Calculated properties

Ga2PAs in P3m1, on the lattice of In2PAs by PET-OMat-S+D3(BJ) (machine-learned potential) -> elastic modulus C44 29.71 GPa, polycrystalline Poisson's ratio ν (Hill average) -0.041, longitudinal wave velocity of the polycrystalline aggregate 4.072 km/s, vt (polycrystal) 2.935 km/s, Debye temperature from elastic constants 314.7 K